Calculated properties

Calculations on Mg6Ag2Zn (No. 71) with r2SCAN yield a maximum ρλ over the transport axes of 19.9 ×10⁻¹⁶ Ω m².

With r2SCAN, we obtain for cobalt monoboride (No. 63) a maximum ρλ over the transport axes of 26.8 ×10⁻¹⁶ Ω m².